With HSE06, we obtain for a complex of a Li dopant on a Ga site and a F dopant on an O site in β-Ga₂O₃ (charge +1, spin 1, on the Ga site with 4 O at a mean 1.84 Å and the O site with 3 Ga at a mean 1.91 Å, about Cs symmetry, nucleus: Ga with 4 O at 1.83 to 1.86 Å, 3.27 Å from the atom with the most spin) (remark: the isotropic part lacks core polarization) a principal ⁶⁹Ga hyperfine value (smallest in size) of -17.9 MHz, a principal ⁶⁹Ga hyperfine value (middle in size) of -19.1 MHz and a principal ⁶⁹Ga hyperfine value (largest in size) of -19.2 MHz. Calculations on a F interstitial in gallium aluminum arsenide (Ga₇AlAs₈) [F-43m, no. 216] (an ordered alloy, in the growth that favours it most, with chemical potentials relative to the elements of -4.75 eV for F) with r2SCAN with HSE06 band edges (remark: a lower state may be missing; not checked against measurements) yield a formation energy with Fermi level at valence band top (charge +1) of 2.53 eV, a formation energy with Fermi level at valence band top (charge -1) of 2.70 eV and a formation energy with Fermi level in mid gap of 1.96 eV. With PBE0-D3(BJ) on r2SCAN+rVV10 geometries, we obtain for the reaction Si-CH3 + CH3OH → Si-OCH3 + CH4 of one molecule with one Si-CH3 bond in porous organosilicate glass (SiCOH) with a CH3:Si ratio of 2:3 (Si₂₇C₁₈O₄₅H₅₄ model) (at one 1.84 Å bond picked as typical, with the attacked Si bonded to 3 O and 1 C, and the leaving C to 3 H and 1 Si at angles of 111°, 111° and 111° to the bond) (remark: barely checked against measurements; the glass is a bond-switching model; probably about 0.2 eV too low, to judge by coupled cluster on molecules) a transition-state energy (relative to the free gas and the empty glass) of 1.79 eV and an activation barrier (from the molecule's lowest state beside the bond) of 2.26 eV. With HSE06, we obtain for a Mg interstitial in Aurivillius-phase Bi₂O₉SrTa₂ [Cmc2₁, no. 36] a distance from the Mg atom to its nearest neighbour, O (charge +2) of 1.90 Å and a distance from the Mg atom to its nearest neighbour, O (charge 0) of 1.90 Å. Calculations on the gas-phase silylation WH2Cp2 + SiHCl3 → WH(SiCl3)Cp2 + H2 with transition-state theory with Eckart tunneling on ωB97M-V//ωB97X-D3(BJ) (remark: not checked against measurements) yield a log10 of the reaction probability per collision (100 °C, high-pressure limit) of -27.1, a log10 of the reaction probability per collision (200 °C, high-pressure limit) of -22.4, a log10 of the reaction probability per collision (300 °C, high-pressure limit) of -19.3 and a log10 of the reaction probability per collision (400 °C, high-pressure limit) of -17.1. Calculations on an O atom (bonded to 4 In; to 3 In without the defect; 3.15 Å from the defect) at interstitial H (charge -1; as a hydroxyl; nearest metals Ga at 2.4 Å, In at 2.6 Å, In at 2.7 Å, In at 2.7 Å and In at 3.2 Å) in non-crystalline In–Ga–Zn oxide with [In]:[Ga]:[Zn] = 10:1:1 with r²SCAN (remark: such values missed their lab check; a learned potential made the glass; metals trap two of the electrons, and in HSE06 such forms are almost never as stable as charge +1; includes a lasting rearrangement of the glass) yield a quadrupole coupling C_Q of ¹⁷O of 1.78 MHz and a field-gradient asymmetry η of 0.48. Calculations on one H2 molecule in LaAlO₃ with an amorphous structure with PBE0-D3(BJ) on r2SCAN+rVV10 geometries (remark: not checked against measurements; a learned potential made the glass; in some cells a lower site may be missing, or a structure isn't fully relaxed) yield a solution energy at the lowest site (from the free gas, negative if bound, median over 5 cells) of -0.04 eV. Calculations on an additional iron atom in the amorphous Si₃N₄ matrix (mean over cells' lowest sites) with DD-PBE0 on r2SCAN geometries (remark: not checked against measurements; a learned potential made the glass; the guest binds to a flaw of the glass in some cells; charge or spin leaves the guest in some cells) yield a transition level above valence band (+3/+2) of 0.29 eV. Calculations on the reaction SiF* + H* → HF* + Si* on Rh(100) with RPBE//rev-vdW-DF2 yield an activation barrier from the separately adsorbed reactants of 2.15 eV. Calculations on Sb solute in nickel silicide (NiSi) [Pnma, no. 62] (rich limits set by the pure elements or spontaneous vacancies, ignoring other compounds) with PBEsol on r2SCAN geometries (remark: the same calculation in r2SCAN missed its lab check; this route is in doubt) yield an equilibrium activation energy of diffusion by Si vacancies, from its most stable site (Ni-rich) of 2.00 eV and an equilibrium activation energy of diffusion by Si vacancies, from its most stable site (Si-rich) of 3.18 eV. With r2SCAN+rVV10, we obtain for a 6-atom Mn cluster on TiN(111) capped by 1 ML F occupying the N sites of the following layer (lowest form found, unreacted with the surface) (remark: this method missed its lab check; a larger cell may hold a lower, longer shape; rests on an intact structure that is metastable against reacting with the surface; an idealized termination) a binding energy per atom against isolated adatoms (positive if bound) of 1.41 eV, an energy to detach one atom as an isolated adatom of 1.87 eV, a binding energy per atom against free atoms (positive if bound) of 1.56 eV, an energy to split into adsorbed clusters of 4 and 2 atoms of 2.40 eV and an energy to split into adsorbed clusters of 3 and 3 atoms of 3.27 eV. With PBEsol ΔSCF on r2SCAN+rVV10 geometries, we obtain for a Si atom (in C10H28GeO2SbSi2; bonded to 3 C and Sb; one of 2 alike) of the adsorbed product of the step O-Ge(OEt)3* + Sb(SiMe3)3 → O-Ge(OEt)2(Sb(SiMe3)2)* + SiMe3(OEt) (earlier: Ge(OEt)4 binds at O-H and loses OEt as EtOH) on α-cristobalite SiO₂ (101) with silanol number αOH = 4.9 nm⁻² (single silanols) (coverage 0.61 per nm²) (remark: not checked against measurements; the product may have lower forms; less sure, as electrons probably drifted into a level that the hole pulls down) a core-level Si 2p3/2 binding-energy shift (relative to Si bonded to 3 C and Sb in gaseous Sb(SiMe3)3) of 0.49 eV. With PW6B95-D3(BJ)//ωB97X-D3(BJ), we obtain for the product complex of the gas-phase abstraction Ni(tmeda)Cl2 + O → Ni(CH3N(CH2)CH2CH2N(CH3)CH3)Cl2 + OH (triplet; tmeda: tetramethylethylenediamine) (remark: not checked against measurements; spin-contaminated) an enthalpy at 298 K relative to the separated reactants of -156.9 kJ/mol. With PBEsol on HSE06 geometries, we obtain for a complex of an O self-interstitial and a Hf dopant on a Zr site in monoclinic O₂Zr [P2₁/c, no. 14] (charge +1, spin 1/2, about C1 symmetry, nucleus: Zr with 8 O at 2.10 to 2.30 Å, 2.19 Å from the atom with the most spin) (remark: this charge is never the stable one; the isotropic part lacks core polarization) an axial ⁹¹Zr hyperfine coupling b (A∥ = a + 2b) of -0.21 MHz. Calculations on a Cl atom (bonded to 2 Hf of the surface) of reacted SiMe2Cl2 (split into C2H6ClSi (on Hf and O) and Cl (on Hf)) on bare m-HfO₂(-111) surface (coverage 0.76 per nm²) with PBEsol ΔSCF on r2SCAN+rVV10 geometries (remark: not checked against measurements; other products may be lower) yield a core-level Cl 2p3/2 binding-energy shift (relative to Cl bonded to Si in gaseous SiMe2Cl2) of -2.18 eV. Calculations on the band of the Si-H stretch of SiH bonded to three Ru (one mode per cell) at the reacting site before the step SiH2* → SiH* + H* (earlier: SiH4 dissociates at its bond to H, then the fragment gives H to the face) on bare Ru(0001) (1.0 nm² cell) with r2SCAN+rVV10 (remark: one H had left the Si atom beforehand, which the equation doesn't show) yield a mean length of the stretching bonds of 1.491 Å and a Cartesian force constant between the bond's two atoms (along the bond) of 16.4 eV/Å².